Calculated properties

Task: estimate the PET-OMat-S (machine-learned potential) result for FeB-type TiSi (uniaxially strained by +2% along [010], zero transverse strain).
Answer: strain energy per atom 4.796 meV/atom and axial stress under uniaxial loading (tensile positive) 5.025 GPa

Task: estimate the PET-OMAD-S+D3(BJ) (machine-learned potential) result for Al2InGaO6 (R3) (-1.6% uniaxial strain along [11-20]).
Answer: strain energy per atom 2.408 meV/atom and axial stress under uniaxial loading (tensile positive) -4.967 GPa

Q: What does SevenNet-l3i5 (machine-learned potential) give for FeNi$_{3}$B$_{3}$ (Cc) (ε$_{biax}$ = -1.6% in the (001) plane)?
A: The strain energy per atom is 5.883 meV/atom and the mean biaxial stress (tension positive) is -7.006 GPa.

Q: What does r2SCAN+D4 give for ordered Mg$_{0.2}$Zn$_{0.8}$O (C2/m) (+0.75% axial strain in the [001] direction)?
A: The strain energy per atom is 0.450 meV/atom and the axial stress under uniaxial loading (tensile positive) is 2.022 GPa.

Q: What does PET-OMAD-S (machine-learned potential) give for Ti$_{4}$NbN$_{5}$ (C2/m) (ε$_{biax}$ = +0.75% in the (100) plane)?
A: The strain energy per atom is 1.555 meV/atom and the mean biaxial stress (tension positive) is 3.403 GPa.

Task: estimate the PET-MAD-S 1.6 (machine-learned potential) result for Rb$_{4}$HCl$_{3}$ (P4/mmm) (ε$_{biax}$ = -0.5% in the (100) plane).
Answer: strain energy per atom 0.169 meV/atom and mean biaxial stress (tension positive) -0.153 GPa

Task: estimate the DFT-PBEsol result for Sc$_{2}$O$_{3}$ (R$\bar{3}$c) (+1% axial strain in the [0001] direction).
Answer: strain energy per atom 0.649 meV/atom and axial stress under uniaxial loading (tensile positive) 1.997 GPa

Task: estimate the PET-OMat-S (machine-learned potential) result for CrOsO$_{6}$ (P4/mbm) (ε$_{biax}$ = -0.5% in the (001) plane).
Answer: strain energy per atom 0.269 meV/atom and mean biaxial stress (tension positive) -0.663 GPa

Task: estimate the MACE-MPA-0 (machine-learned potential) result for AuAl$_{2}$Bi$_{2}$ (C2/c) (uniaxially strained by +1% along [001], zero transverse strain).
Answer: strain energy per atom 0.536 meV/atom and axial stress under uniaxial loading (tensile positive) 0.690 GPa

Q: What does PET-OMat-S (machine-learned potential) give for zircon-type ZrSiO$_{4}$ (ε$_{biax}$ = +0.75% in the (001) plane)?
A: The strain energy per atom is 1.294 meV/atom and the mean biaxial stress (tension positive) is 2.425 GPa.

Task: estimate the rigid-ion Morse (force field) result for Cr$_{2}$O$_{3}$ (R$\bar{3}$c) (applied [11$\bar{2}$0]–[1$\bar{1}$00] shear of +3.6%).
Answer: strain energy per atom 4.456 meV/atom and stress in shear 4.045 GPa

Task: estimate the SevenNet-l3i5 (machine-learned potential) result for Ni4AuCuSn2 (Amm2) (-0.5% uniaxial strain along [100]).
Answer: strain energy per atom 0.104 meV/atom and axial stress under uniaxial loading (tensile positive) -0.485 GPa

Task: estimate the rigid-ion Morse (force field) result for theta-Al$_{2}$O$_{3}$ (+1.6% axial strain in the [010] direction).
Answer: strain energy per atom 2.128 meV/atom and axial stress under uniaxial loading (tensile positive) 4.648 GPa

Task: estimate the MACE-MPA-0 (machine-learned potential) result for NbTiN$_{2}$ (P4/mmm) (ε$_{biax}$ = -1% in the (100) plane).
Answer: strain energy per atom 2.811 meV/atom and mean biaxial stress (tension positive) -4.447 GPa

Task: estimate the SevenNet-0 (machine-learned potential) result for ordered MoGe$_{0.5}$Si$_{1.5}$ (Amm2) (+1.6% axial strain in the [100] direction).
Answer: strain energy per atom 1.368 meV/atom and axial stress under uniaxial loading (tensile positive) 1.961 GPa

Q: What does PET-OMat-S (machine-learned potential) give for Na3ScF6 (P21/c) (+2% biaxial strain in the (001) plane)?
A: The strain energy per atom is 2.728 meV/atom and the mean biaxial stress (tension positive) is 1.540 GPa.

Task: estimate the PET-OMat-S (machine-learned potential) result for IrMoO$_{5}$ (Amm2) (ε$_{biax}$ = -0.8% in the (001) plane).
Answer: strain energy per atom 2.735 meV/atom and mean biaxial stress (tension positive) -4.180 GPa

Q: What does PET-OMat-S (machine-learned potential) give for ScCo$_{3}$P$_{2}$ (P6/mmm) (applied [1$\bar{1}$00]–[0001] shear of +3.6%)?
A: The strain energy per atom is 3.826 meV/atom and the stress in shear is 2.662 GPa.

Task: estimate the MACE-MPA-0 (machine-learned potential) result for AgInI$_{2}$ (I4/mcm) (ε$_{biax}$ = +2% in the (110) plane, all other strains zero).
Answer: strain energy per atom 3.218 meV/atom and mean biaxial stress (tension positive) 0.697 GPa

Task: estimate the DFT-r2SCAN result for Ba3WO6 (R-3) (+1.6% biaxial strain in the (0001) plane).
Answer: strain energy per atom 3.003 meV/atom and mean biaxial stress (tension positive) 1.748 GPa

Q: What does DFT-PBE give for Ni4Si3Ge (Pm) (-2.4% biaxial strain in the (010) plane) (remark: doubtful)?
A: The strain energy per atom is 7.065 meV/atom.

Q: What does GFN1-xTB (tight binding) give for ordered Sn$_{0.5}$Ge$_{0.5}$ (Imm2) (+3.6% axial strain in the [010] direction)?
A: The strain energy per atom is 6.418 meV/atom and the axial stress under uniaxial loading (tensile positive) is 1.978 GPa.

Task: estimate the MACE-MPA-0 (machine-learned potential) result for Bi$_{2}$RuFeO$_{6}$ (R3) (ε$_{biax}$ = +3% in the (0001) plane) (remark: doubtful: the reference from which the result counts may be unsound).
Answer: strain energy per atom 5.539 meV/atom

Task: estimate the PET-OMAD-S (machine-learned potential) result for TiWSi$_{4}$ (F222) (ε$_{biax}$ = +0.8% in the (001) plane).
Answer: strain energy per atom 1.884 meV/atom and mean biaxial stress (tension positive) 2.647 GPa

Q: What does PET-OMAD-S (machine-learned potential) give for Mo$_{3}$InTe$_{3}$ (P6$_{3}$/m) (ε$_{biax}$ = -3% in the (0001) plane)?
A: The strain energy per atom is 7.224 meV/atom and the mean biaxial stress (tension positive) is -1.720 GPa.

Task: estimate the DFT-PBE result for ordered Ba$_{1.5}$Sr$_{0.5}$OI$_{2}$ (Cm) (-1.2% axial strain in the [010] direction).
Answer: strain energy per atom 0.697 meV/atom and axial stress under uniaxial loading (tensile positive) -0.493 GPa

Q: What does SevenNet-l3i5 (machine-learned potential) give for ZrNbN$_{2}$ (P4/mmm) (ε$_{biax}$ = -3.6% in the (110) plane)?
A: The strain energy per atom is 59.24 meV/atom and the mean biaxial stress (tension positive) is -25.21 GPa.

Q: What does optB88-vdW give for Pb3S2Se (Immm) (-1.5% uniaxial strain along [100])?
A: The strain energy per atom is 1.208 meV/atom and the axial stress under uniaxial loading (tensile positive) is -0.907 GPa.

Q: What does MACE-MPA-0 (machine-learned potential) give for GePb$_{3}$C$_{3}$Sn (Pmm2) (-1.5% axial strain in the [100] direction)?
A: The strain energy per atom is 1.280 meV/atom and the axial stress under uniaxial loading (tensile positive) is -1.311 GPa.

Task: estimate the PET-OMat-S (machine-learned potential) result for W$_{6}$Cr$_{7}$ (R$\bar{3}$m) (ε$_{biax}$ = +1.5% in the (0001) plane, all other strains zero).
Answer: strain energy per atom 10.19 meV/atom and mean biaxial stress (tension positive) 7.637 GPa

Q: What does PBE+D3(BJ) give for Hf2ZrS6 (R-3) (+1% biaxial strain in the (0001) plane)?
A: The strain energy per atom is 2.078 meV/atom and the mean biaxial stress (tension positive) is 1.609 GPa.

Task: estimate the rigid-ion Morse (force field) result for Mg$_{2}$Ti$_{3}$O$_{8}$ (P6$_{3}$mc) (-1.5% axial strain in the [0001] direction).
Answer: strain energy per atom 1.118 meV/atom and axial stress under uniaxial loading (tensile positive) -2.124 GPa